Calculated properties

[PBEsol] amorphous SiO2 surface with 4.1 OH groups per nm², band of the O-H stretch of hydrogen-bonded OH bonded to Si (the higher in wavenumber of 2 such; one mode per cell) at the reacting site before the step O-H* + O-SiCl3* → (O)2SiCl2* + HCl (earlier: SiCl4 binds at O-H and loses Cl as HCl), slab model with a cell area of 1.5 nm² (remark: not checked against measurements; one small patch, and a learned potential made the glass): integrated IR absorption intensity per cell, polarised along the surface normal = 36 km/mol
[rev-vdW-DF2] clean Si(001)-2×1, band of the Si-H stretch of SiH bonded to three Si (one mode per cell) at the reacting site after the step SiH4(g) → SiH3* + H* (at neighbouring atoms of two dimers in one row (bare Si and bare Ge)), 2.4 nm² cell (remark: not checked against measurements; the product may have lower forms): integrated IR absorption intensity per cell, polarised along the surface normal = 12 km/mol
[r²SCAN+rVV10] β-Si3N4(0001) with 6.0 NH2 and 6.0 NH per nm², band of the antisymmetric Mo-Cl stretch of Cl bonded to Mo (mixed with the skeletal bend at Mo bonded to three Cl and two N; skeletal bend at Si bonded to four N; one mode per cell) at the reacting site after the step N-MoCl4* + NH3 → N-MoCl3(NH2)* + HCl (earlier: MoCl5 binds at N-H and loses Cl as HCl; one surface proton had also moved), 1.5 nm² cell (remark: not checked against measurements; the product may have lower forms; less sure, as it couples to atoms that were held): integrated IR absorption intensity per cell, polarised along the surface normal = 1.4 km/mol